{"compound": "Rh4Co5Ni", "space_group": "P-6m2", "method": "DFT-PBEsol", "density of states within about 0.2 eV of the Fermi level [states/eV per atom]": 1.275, "spin polarisation near the Fermi level [%]": -11.80, "largest spin moment on one atom [μB]": 1.738}
{"compound": "BaCaN4", "space_group": "C2", "system": "+1.5% shear strain between [001] and [010]", "method": "DFT (r2SCAN)", "density of states within about 0.2 eV of the Fermi level [states/eV per atom]": 0.443, "energy relative to the unstrained cell [meV/atom]": 0.407, "shear stress [GPa]": 0.549}
{"compound": "Hf2ZrVN4", "space_group": "Pmmm", "method": "hybrid DFT (HSE06)", "density of states within about 0.2 eV of the Fermi level [states/eV per atom]": 0.193, "spin polarisation near the Fermi level [%]": -15.83, "shear modulus (Hill average) [GPa]": 173.4, "Young's modulus (Hill average) [GPa]": 426.1, "largest spin moment on one atom [μB]": 2.094, "Poisson's ratio (Hill average)": 0.229}
{"compound": "AuGaSeTe", "space_group": "P-6m2", "system": "on the lattice of InGaSeTe", "method": "BEEF-vdW", "density of states within about 0.2 eV of the Fermi level [states/eV per atom]": 0.380}
{"compound": "TaWMo2C4", "space_group": "P3m1", "method": "revTPSS", "density of states within about 0.2 eV of the Fermi level [states/eV per atom]": 0.347}
{"compound": "Ca3Ag2Ga", "space_group": "P4/mmm", "method": "HISS", "density of states within about 0.2 eV of the Fermi level [states/eV per atom]": 0.530, "shear modulus (Hill average) [GPa]": 20.03, "Young's modulus (Hill average) [GPa]": 50.46, "elastic constant C13 [GPa]": 27.66, "elastic constant C44 [GPa]": 27.03, "Poisson's ratio (Hill average)": 0.260}
{"compound": "Fe2Ir4Pt3", "space_group": "C2/m", "method": "HISS", "remark": "not the ground state", "density of states within about 0.2 eV of the Fermi level [states/eV per atom]": 0.492, "spin polarisation near the Fermi level [%]": -18.65, "largest spin moment on one atom [μB]": 3.653}
{"compound": "WMo3N4", "space_group": "C2/m", "system": "+2% uniaxial strain along [001], other dimensions held", "method": "DFT-PBEsol", "density of states within about 0.2 eV of the Fermi level [states/eV per atom]": 0.446, "energy relative to the unstrained cell [meV/atom]": 7.263, "uniaxial stress, positive in tension [GPa]": 11.85}